Computed values

At the DFT (r2SCAN) level, Ta2CrMnCo2 [C2/m] (remark: doubtful: the cells may be in different spin or electronic states, so their differences needn't come from the stated change) shows a mixing enthalpy with respect to R3̄m Ta₂CrMn₃ and R3̄m Ta₂CrCo₃ of -30.84 meV atom⁻¹.